| crystal | symmetry | case | theory | remark | result |
|---|---|---|---|---|---|
| metallic rhodium | Fm-3m, No. 225 | atomic Cl_ads on the (111) face, unreconstructed, with the B step (close-packed, with a triangular microfacet), on the vicinal (332) surface with terraces 12.3 Å wide, one Cl per 8.0 Å of step, with Cl in the terrace's middle, in an fcc hollow, bonded to 3 Rh of the terrace | DFT-PBEsol | - | height above the unrelaxed terrace 1.77 Å; shortest Cl-Rh distance 2.39 Å |
| sapphire (aluminium oxide) | - | Ta_Al, net spin 1 μB at charge +1 and 2 μB at charge 0 | r²SCAN + one-dimensional multiphonon theory with HSE06 coupling | from an extrapolated curve; other routes probably dominate; depends on where the coupling is taken; such values missed their lab check badly, and real capture can be far faster | direct multiphonon capture cross-section at 300 K (electron capture at charge +1) 5.8e-17 cm² |
| restructured low-cristobalite SiO2(101) carrying NH2, after uptake of 2.5 HCl nm⁻² | - | removal of one surface atom as H2O(g), 1.63 nm² cell | RPBE//r²SCAN+rVV10 | not checked against measurements; an upper bound; the surface is metastable, as it has a lower form | removal energy (at the easiest site found, with any ligands taken from the surface) 2.33 eV |
| a bilayer of BiTeI (Te-Bi-I from the bottom) in AbC BaC stacking | - | sites lettered from the bottom, anions in capitals | HSE06 on r²SCAN+rVV10 geometries | not checked against measurements | valence band maximum relative to the vacuum above (at 0.24 of the way from Γ to K) -6.372 eV; share of the valence band maximum on layer 1 from the bottom 7 %; share of the valence band maximum on layer 2 from the bottom 93 %; conduction band minimum relative to the vacuum above (at Γ) -4.717 eV; share of the conduction band minimum on layer 1 from the bottom 91 %; share of the conduction band minimum on layer 2 from the bottom 9 % |
| bare GaN (10-10) substrate | - | C atom (bonded to H and 2 C, and to Ga of the surface) of intact adsorbed Pt(MeCp)Me3, coverage 1.01 per nm² | r²SCAN on r²SCAN+rVV10 geometries | partly dissociated, with a bond stretched by over 18%; at best metastable, as a reacted form is lower | Bader charge of C (ground state) -0.25 e; Bader charge of C (with the core hole, counting its charge) -1.26 e; adsorbate's gain of Bader electrons with the core hole (which overstates the charge transfer) 0.29 |
| amorphous HfO2 bearing 6.7 OH groups per square nanometer | - | C atom (in C4H13HfN2O; bonded to 3 H and N; one of 4 alike) of the adsorbed product of the step O-Hf(NMe2)3* + H2O → O-Hf(NMe2)2(OH)* + HNMe2 (earlier: Hf(NMe2)4 binds at O-H and loses NMe2 as HNMe2), coverage 0.84 per nm² | r²SCAN+rVV10 | one small patch, and a learned potential made the glass; the product may have lower forms | shortest bond length C-H 1.09 Å; longest bond length C-H 1.10 Å; bond length C-N 1.47 Å; height above the adsorbate-free surface's top heavy atom -0.3 Å |
| Al at the Σ3 (112)[1-10] symmetric tilt grain boundary in bcc W | - | one solute atom per 0.74 nm² | DFT-PBEsol | only its sign in r2SCAN was checked against measurements | Rice-Wang change in the work of separation per solute atom (negative if embrittling) (solute at its most stable site on either fracture surface) -1.22 eV |
| a-InGaZnO (In:Ga:Zn = 5:1:6) | - | O atom (bonded to 3 In at 2.06 to 2.12 Å), defect-free, quenched sample 7 | HSE06 on r²SCAN geometries | such values missed their lab check; a learned potential made the glass | quadrupole coupling C_Q of ¹⁷O 5.41 MHz |
| monoclinic zirconium oxide | - | Ru_Zr, charge 0, spin 1, about C1 symmetry, nucleus: O with 1 Ru at 2.02 Å and 2 Zr at 2.12 to 2.18 Å, 2.02 Å from the atom with the most spin | DFT-HSE06 | - | principal ¹⁷O hyperfine value (smallest in size) 2.72 MHz; principal ¹⁷O hyperfine value (middle in size) 5.68 MHz; principal ¹⁷O hyperfine value (largest in size) -12.3 MHz; core-polarization part of the isotropic ¹⁷O hyperfine coupling 2.99 MHz |
| a-InGaZnO (In:Ga:Zn = 2:1:2) | - | O atom (bonded to 3 In and 1 Ga; to 4 In without the defect; 3.46 Å from the defect) at an O vacancy holding two H (charge 0; as two H on metals; the missing O was bonded to 1 In, 1 Ga and 1 Zn; nearest metals Ga at 1.7 Å, Zn at 2.1 Å, In at 2.2 Å, Zn at 3.4 Å and Ga at 3.5 Å) | LAK on r²SCAN geometries | such values missed their lab check; a learned potential made the glass | quadrupole coupling C_Q of ¹⁷O 2.83 MHz |
| the gas-phase dissociative ionization e⁻ + Mn(SiH3)(CO)4 → Mn(CO)4⁺ + SiH3 + 2 e⁻ | - | - | B2GP-PLYP-D3(BJ)//ωB97X-D3(BJ) | not checked against measurements; a ground state's spin is unsure | thermochemical threshold energy at 0 K 10.77 eV |
| hexagonal molybdenum(IV) telluride | - | Ta_i | DFT-HSE06 | - | distance from the Ta atom to its nearest neighbour, Mo (charge +1) 2.62 Å; distance from the Ta atom to its nearest neighbour, Mo (charge 0) 2.62 Å; distance from the Ta atom to its nearest neighbour, Mo (charge -1) 2.62 Å |
| bilayer of GaSe-type GaInS2 (S-In-Ga-S from the bottom) on PtSe2 in AbC BccB stacking | - | sites lettered from the bottom, anions in capitals, strained to a common lattice | r²SCAN+rVV10 | not checked against measurements | energy relative to AbC AbbA stacking -3.46 meV per unit cell; interlayer spacing between the facing atomic planes 3.126 Å; electrostatic potential step (vacuum above minus below) 432.0 mV; interlayer shear mode of rigid layers 13.8 cm-1; interlayer breathing mode of rigid layers 27.0 cm-1; electron transfer from the lower layer to the upper -0.50 ×10¹² cm⁻² |
| 4H-carborundum | - | C_Si-Mg_Si associate, 4H polytype, charge -1, spin 1/2, on the quasi-cubic site of Si and the quasi-cubic site of Si, about C1 symmetry, nucleus: C with 3 Si at 1.82 to 1.83 Å and 1 Mg at 2.08 Å, 3.42 Å from the atom with the most spin | DFT-HSE06 | rough, as it's sensitive to the k-mesh | principal ¹³C hyperfine value (smallest in size) 2.29 MHz; principal ¹³C hyperfine value (middle in size) 2.33 MHz; principal ¹³C hyperfine value (largest in size) 11.2 MHz; core-polarization part of the isotropic ¹³C hyperfine coupling -2.95 MHz |
| amorphous In-Ga oxide (In:Ga = 3:1) | - | O atom (bonded to 2 In and 1 Ga; 3.06 Å from the defect) at interstitial H (charge +1; as a hydroxyl; nearest metals Ga at 2.2 Å, In at 2.6 Å, In at 3.0 Å, Ga at 3.1 Å and In at 3.2 Å) | LAK on r²SCAN geometries | such values missed their lab check; a learned potential made the glass | quadrupole coupling C_Q of ¹⁷O 4.98 MHz |
| a shorted capacitor of polar (Pca21) Hf0.5Zr0.5O2 (001) between Mo(110) electrodes | - | 8 cation planes thick, ordered alloy, bcc Mo strained to fit the film, abrupt single-domain model, polarization counted from cubic fluorite, with Zn in place of all the outermost cations and 1 O removed for each outermost cation at its top interface, polarized toward the top interface | PBEsol on r²SCAN+rVV10 geometries | not checked against measurements; the film became distorted at an interface | shift of the top interface's electron barrier from the stoichiometric interface's 0.20 eV |
| iridium monosilicide | Pnma, No. 62 | Sb_Si | PBEsol on r²SCAN geometries | not checked against measurements | solution energy (against bulk Sb and bulk Si) 1.53 eV |
| a parallel bilayer of Bi2SeTe2 in AbCaB AbCaB stacking | - | sites lettered from the bottom, anions in capitals | optB86b-vdW | not checked against measurements | valence band maximum relative to the vacuum above -5.335 eV; conduction band minimum relative to the vacuum above -4.692 eV |
| Se vacancy near the amorphous Al2O3/monolayer WSe2 interface | - | 1.6 Å into the monolayer WSe2 from interface 1, at a site bonded to 3 W | TASK | one site in one model; shallow levels aren't counted; includes a wider rearrangement of the stack | stable charge with the Fermi level at the VBM of monolayer WSe2 0.00 e; stable charge with the Fermi level at the CBM of monolayer WSe2 -1 e |
| the reaction AlH2(CH3O)* → AlH2* + CH3O* on Al-terminated D023-ZrAl3(110) | - | - | harmonic transition-state theory on optB88-vdW//rev-vdW-DF2 | the same calculation in rev-vdW-DF2 missed its lab check on barriers | log10 of the forward rate constant in s⁻¹ (200 °C) 5.0; log10 of the forward rate constant in s⁻¹ (300 °C) 6.3; log10 of the forward rate constant in s⁻¹ (400 °C) 7.3; log10 of the backward rate constant in s⁻¹ (300 °C, per site at unit coverages) 8.6; log10 of the reaction probability per collision from the gas (300 °C) 0.0 |
| the reaction CH3OH* → CH3O* + H* on Mo(110) precovered with 1.8 CH2CHCHCH2 per nm² | - | 1.12 nm² cell | rev-vdW-DF2 | the layer has a lower arrangement that the search missed | O-H distance in the transition state (breaking bond) 1.18 Å; magnitude of the transition state's imaginary frequency (rigid slab) 979 cm-1; net Bader charge on the adsorbate in the transition state -0.37 e; zero-point correction to the forward barrier -0.17 eV |
| lone Ni adatom at a square-microfaceted A step on Au(111) | - | - | transition-state theory on r²SCAN+rVV10 | this method missed its lab check on barriers | rate per path of hopping along the step's foot (25 °C) 170 s⁻¹; rate per path of hopping along the step's foot (100 °C) 22000 s⁻¹; rate per path of hopping along the step's foot (250 °C) 5.4e+06 s⁻¹; rate per path of hopping along the step's foot (400 °C) 1.2e+08 s⁻¹ |
| amorphous In-Ga-Zn oxide (In:Ga:Zn = 3:2:1) | - | O atom (bonded to 2 In and 1 Ga; to 2 In and 2 Ga without the defect; 3.47 Å from the defect) at an O vacancy (charge +2; the missing O was bonded to 1 In, 2 Ga and 1 Zn; nearest metals In at 2.3 Å, Zn at 2.4 Å, Ga at 2.6 Å, Ga at 2.7 Å and Ga at 3.1 Å) | HSE06 on r²SCAN geometries | such values missed their lab check; a learned potential made the glass | quadrupole coupling C_Q of ¹⁷O 4.54 MHz |
| a-In-Zn-O (cation ratio In:Zn = 1:5) | - | Zn atom (bonded to 3 O at 1.84 to 1.97 Å), defect-free, quenched sample 6 | DFT-r2SCAN | such values missed their lab check; a learned potential made the glass | quadrupole coupling C_Q of ⁶⁷Zn 51.4 MHz; field-gradient asymmetry η 0.56 |